First-principles data

When MgNiP2O7 (No. 2) is calculated with r2SCAN+U, the mean atomic volume is 11 Å^3/atom.
We ran DFT-r2SCAN on Pt2SnSe3 (P-3m1) and found that its 400–700 nm absorption cross section per volume of a sphere in water in the small-particle limit is 16 μm²/μm³ and its 700–1350 nm absorption cross section per volume of a sphere in water in the small-particle limit is 7.2 μm²/μm³.